First-principles data

formula; symmetry; case; functional; remark; result
YAgMgF6; P42nm; Al on Mg's site, in the growth that favours it most; r2SCAN with HSE06 band edges; further charges may be stable; formation energy with Fermi level at valence band top (charge +1) -0.77 eV
Fr4OsO6; R-3c, No. 167; -; r2SCAN meta-GGA; -; "field gradient Vzz (Os) -2.19 ×10²¹ V/m²; field gradient's asymmetry (Os) 0.00; quadrupole coupling size (Os) 45.6 MHz; highest NQR line (Os) 22.8 MHz"
α-SnO; P4/nmm, No. 129; T = 300 K; r2SCAN+rVV10; -; median lifetime (heat carriers along the worst direction) 33 ps
Zn4TeSe2S; I-42m; -; r2SCAN meta-GGA; -; hole polaron mass 0.65 m_e
Na2Ca3B5O8(SO4)2(OH)2Cl; C2/c, No. 15; T = 300 K; r2SCAN meta-GGA; -; "frequency below which heat is carried in 100 nm grains (50%) 70 cm-1; frequency below which heat is carried in 100 nm grains (90%) 455 cm-1"
Cs2LaGdS4; P-3m1; -; r2SCAN + spin-orbit coupling; -; "orbital moments (spins along [−0.07 −0.13 1], Gd) 0.019 μB; orbital moments (spins along a, Gd) 0.017 μB"
ThCr2Si2-type CeIr2Si2; -; 193Ir Mössbauer spectrum; r2SCAN meta-GGA; -; field gradient's asymmetry (Ir) 0.02
Fe5Rh6Cu; Cmmm; -; r2SCAN + spin-orbit coupling; -; "magnetic anisotropy constant 0.26 MJ/m³; magnetic anisotropy field 0.39 T"
Mn3Pd4Pt; Cmmm, No. 65; -; r2SCAN meta-GGA; -; "field gradient Vzz (Pt) 5.73 ×10²¹ V/m²; field gradient's asymmetry (Pt) 0.92"
Rb2IrH7; C2/c; -; r2SCAN meta-GGA; -; "quadrupole coupling size (Ir) 331 MHz; highest NQR line (Ir) 168 MHz"
Ba8In8O19; Cm, No. 8; Cl dopant on an O site (ClO), Wyckoff position 4b at (0.28, 0.39, 0.22), most favourable chemical potential limit for the defect; r2SCAN with HSE06 band edges; further charges may be stable; formation energy with Fermi level in mid gap 0.82 eV
Te(10-10) (P3121) on a HfO2(001) (P42/nmc) substrate; -; -; r2SCAN+rVV10; -; interface dipole -0.34 eV
Na4MgNp3N8; R-3m, No. 166; -; r2SCAN meta-GGA; -; energy above hull 24 meV/atom
monolayer BiOBr in contact with Pd(111); -; -; r2SCAN+rVV10 with HSE06 band edges; this method failed a lab check: a barrier's change between two contacts, against spectra; electron barrier -0.291 eV
MnIrZn2; Fm-3m, No. 225; 193Ir Mössbauer spectrum; r2SCAN meta-GGA; -; "quadrupole splitting (Ir) -0.17 mm/s; field gradient Vzz (Ir) -1.09 ×10²¹ V/m²; field gradient's asymmetry (Ir) 0.00"
Cu2MnBr8; P-1, No. 2; -; r2SCAN+U+rVV10; -; "electron mass (at 19° from [1−11]) 2.6 m_e; electron mass (at 16° from the normal to the ab plane) 3.8 m_e; electron mass (at 21° from [110]) 29 m_e"